Calculations on the silicon-silicon pair (Si_Al–Si_Al) in θ-Al₂O₃ (minimum-energy configuration at every charge state) with r2SCAN (remark: its two charges lie on unlike sites or axes; not checked against measurements) yield a trap level E_t − E_v (0/2−) of 5.46 eV, a pressure derivative of the (0/-2) level position above the valence-band maximum of 54 meV/GPa and a pressure dependence of the (0/-2) level depth below E_C, d(E_C − E_T)/dP of -9 meV/GPa.

With G0W0 from r²SCAN + r²SCAN relaxation energies, we obtain for Ag on Bi's site in Aurivillius-phase SrBi2Ta2O9 (space group Cmc21) (remark: less sure for a partly filled d or f shell; the host's gap is unsure; not converged with the cell's size; not checked against measurements) a trap level E_t − E_v (3+/2+) of 0.71 eV and a trap level E_t − E_v (0/2−) of 1.47 eV.

With DD-r²SCAN, we obtain for a tellurium vacancy (V_Te) in CdTe (minimum-energy configuration at every charge state) (remark: not checked against measurements) a trap level E_t − E_v (2+/0) of 1.16 eV, a pressure derivative of the (+2/0) level position above the valence-band maximum of -189 meV/GPa and a pressure dependence of the (+2/0) level depth below E_C, d(E_C − E_T)/dP of 273 meV/GPa.

With HSE06 on r²SCAN geometries, we obtain for nickel interstitial in amorphous WO₃ (averaged over the lowest-energy site in each cell) (remark: not checked against measurements; a learned potential made the glass; charge or spin leaves the guest in some cells; this method may prefer other sites) a trap level E_t − E_v (3+/2+) of 0.75 eV.

With HSE06, we obtain for a phosphorus substitutional on nitrogen (P_N) in Al₇BN₈ (space group Cm, No. 8) (chemically ordered alloy, host site 2a with 1 B/3 Al coordination, d_avg = 1.83 Å) (remark: an unsure finite-size correction; the host's gap may be too narrow) a trap level E_t − E_v (6+/4+) of 0.87 eV and a trap depth E_c − E_t (6+/4+) of 4.18 eV.

Calculations on an iridium substitutional on lead (Ir_Pb) in ordered PbZr₀.₅Ti₀.₅O₃ (space group R3m, No. 160) (lattice site of multiplicity 3 and Wyckoff letter a, bonded to 9 O, bond lengths averaging 2.77 Å) with HSE06 (remark: a lower state may be missing; spin-orbit coupling matters here, and is left out; less sure for a partly filled d or f shell; a charge may not be stable; the host's gap is unsure) yield a trap level E_t − E_v (2+/1+) of 1.34 eV, a trap depth E_c − E_t (2+/1+) of 2.58 eV, a trap level E_t − E_v (1+/0) of 1.51 eV and a trap depth E_c − E_t (1+/0) of 2.41 eV.

With G0W0 from r²SCAN + r²SCAN relaxation energies, we obtain for Ir on Al's site in GaAl3P4 (space group P-43m) (an ordered alloy) (remark: spin-orbit coupling matters here, and is left out; less sure for a partly filled d or f shell; not converged with the cell's size; not checked against measurements) a trap level E_t − E_v (2+/1+) of 0.47 eV.

Calculations on platinum interstitial in amorphous Si₃N₄ (averaged over the lowest-energy site in each cell) with r²SCAN+rVV10 on r²SCAN geometries (remark: not checked against measurements; a learned potential made the glass; the guest binds to a flaw of the glass in some cells; charge or spin leaves the guest in some cells) yield a trap level E_t − E_v (0/1−) of 2.28 eV.

Calculations on cobalt interstitial in amorphous HfAl₂O₅ (averaged over the lowest-energy site in each cell) with PBEsol on r²SCAN geometries (remark: not checked against measurements; a learned potential made the glass; an electronic state is unsure) yield a trap level E_t − E_v (0/1−) of 3.82 eV.

With DD-r²SCAN, we obtain for the magnesium-silicon pair (Mg_Si–Si_C) in 4H-SiC (minimum-energy configuration at every charge state) (remark: not checked against measurements) a trap level E_t − E_v (3+/0) of 1.23 eV, a pressure derivative of the (+3/0) level position above the valence-band maximum of 15 meV/GPa and a pressure dependence of the (+3/0) level depth below E_C, d(E_C − E_T)/dP of -12 meV/GPa.

Calculations on argon at an interstitial site (Arᵢ) in ordered Hf₀.₅Zr₀.₅O₂ (space group P-1, No. 2) (atomically ordered alloy) with G0W0 from r²SCAN + r²SCAN relaxation energies (remark: the carriers may be the host's own; a lower state may be missing; the host's gap may be too narrow; the carriers probably lie mostly on the host's atoms; not converged with the cell's size; not checked against measurements) yield a trap level E_t − E_v (2+/0) of 1.68 eV.

With HSE06, we obtain for Ru on Al's site in luzonite Ga3AlAs4 (space group P-43m) (an ordered alloy) (remark: less sure for a partly filled d or f shell) a trap level E_t − E_v (1+/0) of 0.75 eV, a trap depth E_c − E_t (1+/0) of 0.93 eV, a trap level E_t − E_v (0/1−) of 1.18 eV and a trap depth E_c − E_t (0/1−) of 0.49 eV.